DFT results

Compound; Case; Method; Remark; Calculated gap between the doped cell's filled and empty bands (at the sampled k-points) [eV]
2H-MoS2 (P63/mmc) with Zr on 12.5% of the Mo sites (2.3×10²¹ cm⁻³); bulk layered crystal, periodic array of neutral dopants, at the undoped r2SCAN+rVV10 lattice, no spin-orbit coupling; HSE06 on r²SCAN+rVV10 geometries; "not checked against measurements; its carriers are neither clearly free nor bound"; 0.179
4H-SiC:Te (P63mc, 1.56% of C sites, [Te] = 7.6×10²⁰ cm⁻³); supercell with periodic neutral dopants, hexagonal site, 4 nearest-neighbour Si, lattice vectors of the undoped host (r2SCAN), site symmetry m, scalar-relativistic (no SOC); LAK on r²SCAN geometries; "not checked against measurements; another form is close in energy, and other methods may prefer it"; 0.517
SnO2 (P42/mnm) with V on 4.17% of the Sn sites (1.1×10²¹ cm⁻³); periodic array of neutral dopants, at the undoped r2SCAN lattice, no spin-orbit coupling; DFT (r2SCAN); "not checked against measurements; other states lie between the host-like edges"; 1.011
AlP (space group F-43m) doped with 7.6×10²⁰ cm⁻³ Ge occupying 3.12% of the Al sublattice; periodic dopants in the neutral charge state, lattice vectors of the r2SCAN-relaxed undoped host, spin-orbit effects omitted; HSE06 on r²SCAN geometries; "not checked against measurements; a negative gap means that bands overlap; its carriers are neither clearly free nor bound"; -0.222